Calculated properties

At the rev-vdW-DF2//r2SCAN+rVV10 level, the reaction O-Si(NCO)3* + NH3 → O-Si(NCO)2(NH2)* + HNCO (co-reactant's ligand exchange; following O-H* + Si(NCO)4 → O-Si(NCO)3* + HNCO; the grafted Si is bonded to one O of the surface) on α-cristobalite SiO2(101) surface with 4.9 single silanol groups/nm² (1.63 nm² cell) (remark: not checked against measurements; the reference surface relaxed to a lower form) shows a reactant adsorption energy (negative if bound) of -0.72 eV and an energy of the separated products relative to the separated reactants for the best site identified of 0.05 eV.
At the RPBE//rev-vdW-DF2 level, Si2H6 adsorbate on the Si-terminated (011) surface of IrSi (axis setting b < a < c) precovered with 7.6 Si atoms per nm² (1.57 nm² cell) (remark: the same calculation in rev-vdW-DF2 missed its lab check on clean surfaces) shows an adsorption energy E_ads (negative = bound) of 0.24 eV.
According to binary-encounter-Bethe (BEB) theory on Hartree-Fock orbitals with an ωB97M-V threshold, gaseous Co(tBu-dad)2 (name: bis(1,4-di-tert-butyl-1,4-diazabutadiene)cobalt) (remark: not checked against measurements; its ionization threshold is unsure; spin-contaminated) has a total electron-impact ionization cross section at 8 eV of 0.946 Å², a total electron-impact ionization cross section at 10 eV of 1.90 Å², a total electron-impact ionization cross section at 12 eV of 3.16 Å², a total electron-impact ionization cross section at 15 eV of 7.46 Å², a total electron-impact ionization cross section at 20 eV of 19.7 Å² and a total electron-impact ionization cross section at 30 eV of 38.7 Å².
At the r2SCAN level, Be hopping between interstitial positions in niobium monocarbide (space group Fm-3m) (remark: not checked against measurements) shows an E_m (3D) of 2.12 eV and a transition-state solution energy of Be, highest saddle, vs. elemental bulk Be of 5.00 eV.
According to PBE0-D3(BJ) on r2SCAN+rVV10 geometries, the reaction Al-O + HCl → Al-Cl + H-O of one molecule with one Al-O bond in vitreous HfAl2O5 (lowest found in a search over such bonds) (remark: the same calculation in r2SCAN+rVV10 missed its lab check on reaction energies; a learned potential made the glass; the search is unsure in glasses with a metal; includes a lasting rearrangement of the glass) has a net reaction energy E_rxn (reference: molecule in vacuum and empty glass matrix, negative values favorable) of -0.59 eV.
According to r2SCAN+rVV10//rev-vdW-DF2, Al(CH3CH(CH2)CH3)F2* → Al(CH3CH(CH2)CH3)F* + F* on the Al/Ru-terminated RuAl(110) surface (remark: this method puts whole depositions too far uphill; the slab's lower magnetic state isn't used) has a reaction energy with each species adsorbed separately of 0.55 eV.
According to HISS, As on O's site in bixbyite In2O3 (space group Ia-3) (net spin 0 μB at charge +5 and 1 μB at charge +4, in a metastable form at charge +5) (remark: it has rearranged away from the named sites; one charge is never the lowest (negative U); an unsure charge correction; this method missed its lab check) has a (4+/5+) thermodynamic transition level above the valence band edge of 2.20 eV and a (4+/5+) thermodynamic transition level below the conduction band edge of 1.35 eV.
According to LAK on r2SCAN geometries, a Zn atom (bonded to 5 O at 1.98 to 2.16 Å) in amorphous In-Ga-Zn-O (In:Ga:Zn = 1:2:1) (defect-free, quenched sample 5) (remark: such values missed their lab check; a learned potential made the glass) has a ⁶⁷Zn NQCC (C_Q) of -13.4 MHz.